Computed values

| Formula | Space group | System | Method | Remark | Result |
|---|---|---|---|---|---|
| Ti4SiPd | P-6m2 | - | DFT-PBE | - | DOS near E_F (about ±0.2 eV) 0.932 states/eV per atom |
| CoCuTe4 | P21/c | (001) facet, t_film = 6.3 Å | vdW-DF | - | DOS near E_F (about ±0.2 eV) 0.620 states/eV per atom |
| InSn | - | film with its surfaces parallel to the (010) planes, thickness ≈ 10 Å, indexed as {110} in the underlying cubic cell, Cd substituted for the outermost In | DFT-PBEsol | doubtful | DOS near E_F (about ±0.2 eV) 0.499 states/eV per atom |
| Nb2AlC MAX phase | P63/mmc | (10-10) surface, 10.8 Å film | DFT-r2SCAN | - | DOS near E_F (about ±0.2 eV) 0.549 states/eV per atom |
| BiInAsSb | R3m | (11-20) facet, t_film = 4.1 Å | DFT-PBEsol | - | DOS near E_F (about ±0.2 eV) 0.363 states/eV per atom |
| PdNb2S3Se3 | Cm | sheet, 1 layer | PBE+D3(BJ) | - | DOS near E_F (about ±0.2 eV) 0.181 states/eV per atom |
| CaCo2Ge2 | I4/mmm | (101) facet, t_film = 11.1 Å | DFT-PBE | - | DOS near E_F (about ±0.2 eV) 0.702 states/eV per atom |
| ordered Hf0.5Ti0.5WO4 | Cmmm | (010) facet, t_film = 10.3 Å | DFT-r2SCAN | - | DOS near E_F (about ±0.2 eV) 0.476 states/eV per atom |
| TaNb2Al9 | Immm | (001) facet, t_film = 11.5 Å | DFT-PBEsol | - | DOS near E_F (about ±0.2 eV) 0.428 states/eV per atom |
| HfSn2 | P6222 | (0001) surface, 7.6 Å film | DFT-PBEsol | - | DOS near E_F (about ±0.2 eV) 0.829 states/eV per atom |
| NiAl | R-3m | (11-20) facet, t_film = 8.1 Å | DFT-PBEsol | - | DOS near E_F (about ±0.2 eV) 0.603 states/eV per atom |
| Pd | - | film with its surfaces parallel to the (10-10) planes, approximately 9 Å thick, with Ru on the outermost Pd sites | DFT-PBEsol | - | DOS near E_F (about ±0.2 eV) 1.863 states/eV per atom |
| MoReS2Se2 | Cm | - | vdW-DF-cx | - | DOS near E_F (about ±0.2 eV) 0.426 states/eV per atom |
| TiTaNbC3 | I4mm | - | DFT-PBEsol | - | DOS near E_F (about ±0.2 eV) 0.325 states/eV per atom; G_H 219.7 GPa; Young's modulus (Voigt–Reuss–Hill average) 533.6 GPa; elastic constant C11 598.9 GPa; elastic constant C12 219.2 GPa; elastic constant C13 120.1 GPa |
| RuCoAl2 | P4/mmm | (110) facet, t_film = 6.2 Å | DFT (LDA) | - | DOS near E_F (about ±0.2 eV) 1.104 states/eV per atom |
| Ta2V | I4/mmm | - | DFT-PBEsol | - | DOS near E_F (about ±0.2 eV) 1.470 states/eV per atom; mean Fermi velocity ⟨v_F⟩ 4.121 10⁵ m/s |
| ScSe | - | film with its surfaces parallel to the (110) planes, approximately 12 Å thick, with Te on the outermost Se sites | DFT (LDA) | - | DOS near E_F (about ±0.2 eV) 0.612 states/eV per atom |
| L12 Ni3Mn | Pm-3m | (111) surface, 4.0 Å film | DFT-PBE | - | DOS near E_F (about ±0.2 eV) 1.158 states/eV per atom; spin polarisation of the electronic states near the Fermi level -43.92 %; maximum atom-resolved spin moment 3.529 μ_B |
| TiSnSe4 | P2/m | sheet, 2 layers | DFT-PBEsol | - | DOS near E_F (about ±0.2 eV) 0.224 states/eV per atom |
| VNbC2 | P-6m2 | (11-20) facet, t_film = 4.5 Å | DFT-PBEsol | - | DOS near E_F (about ±0.2 eV) 0.716 states/eV per atom |
| ordered Hf0.8Zr0.2N | Immm | (010) facet, t_film = 9.1 Å | rev-vdW-DF2 | doubtful | DOS near E_F (about ±0.2 eV) 0.452 states/eV per atom |
| CdO | Fm-3m | (001) surface, 11.8 Å film | DFT-PBE | - | DOS near E_F (about ±0.2 eV) 0.049 states/eV per atom |
| TiTaAl4 | Amm2 | (010) surface, 3.9 Å film | DFT-r2SCAN | - | DOS near E_F (about ±0.2 eV) 0.512 states/eV per atom |
| Cu2Al3 | R-3m | (10-11) facet, t_film = 7.3 Å | r2SCAN+D3(BJ) | doubtful | DOS near E_F (about ±0.2 eV) 0.233 states/eV per atom |
| MoP | P63/mmc | (10-10) facet, t_film = 8.3 Å | revPBE | - | DOS near E_F (about ±0.2 eV) 0.644 states/eV per atom |
| L10 NiFe | P4/mmm | (110) facet, t_film = 10.5 Å | DFT-PBE | - | DOS near E_F (about ±0.2 eV) 0.848 states/eV per atom; spin polarisation of the electronic states near the Fermi level -60.40 %; maximum atom-resolved spin moment 2.926 μ_B |
| TaMoSe4 | C2/m | freestanding sheet, 2-layer slab | optB88-vdW | - | DOS near E_F (about ±0.2 eV) 0.600 states/eV per atom |
| L12 MgAg3 | Pm-3m | (111) surface, 4.7 Å film | DFT (LDA) | doubtful | DOS near E_F (about ±0.2 eV) 0.319 states/eV per atom |
| ordered PtGe0.5Si0.5 | Pmc21 | (010) facet, t_film = 6.1 Å | DFT-PBE | - | DOS near E_F (about ±0.2 eV) 0.544 states/eV per atom |
| orthorhombic NiGe | Pnma | (100) facet, t_film = 8.0 Å | r2SCAN+rVV10 | - | DOS near E_F (about ±0.2 eV) 0.548 states/eV per atom |
| Fe2Si | I4/mmm | - | DFT-r2SCAN | - | DOS near E_F (about ±0.2 eV) 0.663 states/eV per atom; mean Fermi velocity ⟨v_F⟩ 3.460 10⁵ m/s; spin polarisation of the electronic states near the Fermi level -27.40 %; maximum atom-resolved spin moment 1.811 μ_B |
| BaSi | Cmcm | (100) facet, t_film = 12.3 Å | r2SCAN+SOC | - | DOS near E_F (about ±0.2 eV) 0.559 states/eV per atom |